CaSe2O5 (space group C2/c); DFT-r2SCAN; formation enthalpy -1.6 eV atom⁻¹
Cu3PtBa4 (space group Amm2); DFT-r2SCAN; formation enthalpy -0.2 eV atom⁻¹
SrIn2Se4 (space group R-3m); HSE06+D3; formation enthalpy -1.1 eV atom⁻¹
Ti15PdSr16O48 (space group Fm-3m); DFT-HSE06; formation enthalpy -3.2 eV atom⁻¹
Rh2Si3Te3 (space group R-3); r²SCAN+rVV10; formation enthalpy -0.4 eV atom⁻¹
columbite-type V2NiO6 (space group Pbcn); r²SCAN+U+rVV10; formation enthalpy -2.1 eV atom⁻¹
ordered InTe0.5Se0.5 (space group R3m); DFT-HSE06; formation enthalpy -0.5 eV atom⁻¹
GaNbSi (space group Fdd2); DFT-HSE06; formation enthalpy -0.4 eV atom⁻¹